[r2SCAN+rVV10] α-cristobalite SiO2(101) with a single-silanol density of 4.9 nm⁻², band of the O-H stretch of weakly hydrogen-bonded OH bonded to Si (the lower in wavenumber of 2 such; one mode per cell) at the reacting site before the step O-HfCl3* + NH3 → O-HfCl2(NH2)* + HCl (earlier: HfCl4 binds at O-H and loses Cl as HCl), cell area 1.6 nm² (remark: such values missed their lab check in r2SCAN+rVV10): harmonic vibrational wavenumber ν̃ = 3634 cm^-1, ν̃_harm with H replaced by ²H = 2647 cm^-1
[HSE06 ΔSCF on r2SCAN geometries] amorphous InGaZnO4 of low density (5.24 g/cm³), O atom (neighbours Zn at 1.89 Å (which has 3 O), In at 2.11 Å (5 O), In at 2.17 Å (5 O); 2.7 Å from the defect) at an O vacancy (charge 0; the missing O was bonded to 2 Ga and 1 Zn; nearest metals Ga at 1.4 Å, Ga at 1.6 Å, Zn at 2.2 Å, Ga at 3.3 Å and In at 3.3 Å) (remark: not checked against measurements; a learned potential made the glass): O 1s chemical shift in binding energy, referenced to the average of all O sites in the defect-free film = -0.22 eV
[optB88-vdW//r2SCAN+rVV10] Ru(0001), with a quarter layer of O in hcp hollows (2×2), reaction RuO4 → RuO3* + O*, 1.01 nm² cell (remark: r2SCAN+rVV10 missed its lab check on barriers; its electronic state is in doubt): E_TS − E(separated reactants) = -2.84 eV
[r2SCAN+rVV10] Mo(110) (clean surface), full inhibitor layer of FC6H4NH2 (bound by FC6H4NH2 → C6H5NF* + ½ H2), supercell area 1.54 nm², surface density 2.6 molecules per nm² (remark: the full layer is bonded otherwise than a lone molecule): average nitrogen–molybdenum distance for the bonds that attach the adsorbate to the surface = 2.19 Å, average carbon–molybdenum distance for the bonds that attach the adsorbate to the surface = 2.41 Å, mean Bader (QTAIM) charge of a molecule's largest adsorbed fragment = -1.64 e, change in cell dipole moment relative to the uninhibited surface, positive with the positive end outward = 0.87 e Å
[r2SCAN ΔSCF on r2SCAN+rVV10 geometries] Si(100)-(2×1):H with H–Si–Si–H dimers, C atom (in C5H5Ru; bonded to H, 2 C and Ru; one of 5 alike) of the adsorbed product of the step Si-H* + RuCp2 → Si-Ru(C5H5)* + CpH, 0.85 nm⁻² coverage (remark: not checked against measurements; the product may have lower forms): initial-state part of the C 1s shift (relative to C bonded to H, 2 C and Ru in gaseous RuCp2) = 1.45 eV
[B3LYP-D4/C-PCM with no outer waters] aqueous [Mg(NH2OH)(OH)(H2O)4]⁺, octahedral, singlet, ligand bound by 1 amine N, protonated at O on N; ligand, in any protonation state: hydroxylamine: Mg-N(amino) bond length = 2.231 Å, d(Mg–OH) = 1.992 Å, length of the shortest Mg–OH₂ bond = 2.112 Å, d_max(Mg–OH2) = 2.124 Å
[r2SCAN+rVV10] otherwise H-covered 4H-SiC(000-1) with bilayer steps, reaction SiCl2(g) → SiCl2* (addition to dangling bonds; the Si atom bridges the two sites) at an atom of a step's edge and a top atom bonded to it (bare Si and bare C), 2.62 nm² cell (remark: one of the step's bonds has already formed): ΔZPE_ads before reaction = 0.03 eV
[transition-state theory on HSE06-D3(BJ)//r2SCAN+rVV10] amorphous Al2O3 with 7.2 OH/nm², reaction C3H7Cl2OSi* + H* → C3H8Cl2OSi at a full inhibitor layer of trichloro(propyl)silane (bound by Si(nPr)Cl3 + H* → SiC3H7Cl2* + HCl; 2.7 per nm²), 1.11 nm² supercell (remark: r2SCAN+rVV10 missed its lab check on layers' densities and losses; one patch of a glass that a learned potential made; the loss may only thin the layer; the slab has a lower form): common logarithm of the net per-site reaction rate in s⁻¹ at 150 °C, competition from other reactions ignored = -3.0, common logarithm of the net per-site reaction rate in s⁻¹ at 250 °C, competition from other reactions ignored = 1.1, common logarithm of the net per-site reaction rate in s⁻¹ at 350 °C, competition from other reactions ignored = 3.9, common logarithm of the net per-site reaction rate in s⁻¹ at 450 °C, competition from other reactions ignored = 5.8
[r2SCAN+rVV10//rev-vdW-DF2] AlH2(iPr-amd) adsorbed on Al-terminated θ-CuAl2(001), iPr-amd: N,N'-diisopropylacetamidinate (remark: the same calculation in rev-vdW-DF2 missed its lab check on binding energies): harmonic free energy of adsorption at 10 Pa and 200 °C = -0.51 eV, harmonic free energy of adsorption at 10 Pa and 300 °C = -0.15 eV, harmonic free energy of adsorption at 10 Pa and 400 °C = 0.20 eV
[r2SCAN+rVV10] a free-standing (001) film of 2 cation layers cut from polar orthorhombic (Pca21) HfO2, polar axis c, bare, faces named by its polarization as cut (remark: not checked against measurements): energy of the parent bulk crystal relative to the bulk monoclinic (P21/c) phase = 44.8 meV per cation